Simulation summary

AlInCa [P6_3mc, #186] by r2SCAN => net moment 0.00 μB per atom
Li2TaN2 [P-3m1] by r2SCAN+rVV10 => net moment 0.00 μB per atom
RbK4BH4 [P-4m2] by PBEsol => net moment 0.00 μB per atom
CsNbO2F2 [P31m] by r2SCAN => net moment 0.00 μB per atom
ScTl4NaO4 [I-4, #82] by r2SCAN => net moment 0.00 μB per atom
PbPd6Y [Fm-3m, #225] by PBEsol => net moment 0.00 μB per atom
SnThI6 [P-31c, #163] by r2SCAN+rVV10 => net moment 0.00 μB per atom
BiHgLi6 [P4/mmm, #123] by r2SCAN+rVV10 => net moment 0.00 μB per atom
Hf2BiKO6 [Cm, #8] by r2SCAN => net moment 0.00 μB per atom
KCl3 [Pnma, #62] by r2SCAN+rVV10 => net moment 0.00 μB per atom
Lu4NH4 [P-3m1, #164] by PBE => net moment 0.00 μB per atom
Al3Tl4Si3O12Cl [P-43n, #218] by r2SCAN => net moment 0.00 μB per atom
NaK2BP2 [C2/m, #12] by r2SCAN+rVV10 => net moment 0.00 μB per atom
Y4NbTe5 [I4/m] by r2SCAN => net moment 0.00 μB per atom
As2SO6 [C2, #5] by r2SCAN+D4 => net moment 0.00 μB per atom
Dy2Ni2As [P63/mmc] by r2SCAN (remark: 4f moments left out; the magnetic order is undecided) => net moment 0.13 μB per atom
OsWTa2 [Fm-3m, #225] by r2SCAN => net moment 0.00 μB per atom
PtTc3Zr4 [Im-3m, #229] by r2SCAN => net moment 0.00 μB per atom
KScTe2 [R-3m] by PBEsol => net moment 0.00 μB per atom
In2CaTe [P4/mmm, #123] by r2SCAN+rVV10 => net moment 0.00 μB per atom
NaLaTe2 [R-3m] by HSE06 => net moment 0.00 μB per atom
SrHgGeSe4 [Ama2] by r2SCAN+rVV10 => net moment 0.00 μB per atom
NdNi4B [P6/mmm] by r2SCAN (remark: 4f moments left out) => net moment 0.00 μB per atom [experiment: NdNi4B (phase not stated): saturation moment per atom 0.35 μB]
RhBiS [Pca2_1, #29] by r2SCAN => net moment 0.00 μB per atom